Computed values

compound, space group, theory, interband spacing to the next-higher band at the electron band edge [eV], smallest separation ΔE_min to the next band for near-edge hole states [eV], hole effective mass in the lightest direction [m_e], largest principal effective mass of holes [m_e], energy separation between the VBM and the opposite-spin valence band edge [eV], vertical energy spacing from the valence band edge to the next band below [eV]
GeAs2O7, Pnn2, r2SCAN+rVV10, 1.70, 0.00, 4.11, 20.08, 0.00, 0.18
CsKAgNbS4, I-4, r2SCAN+rVV10, 0.59, 0.51, 0.95, 2.88, 0.00, 0.60